First-principles data

Calculations on the (010) facet of Ag2P3 (C2/m) with r2SCAN yield a surface energy γ of 0.7 J/m².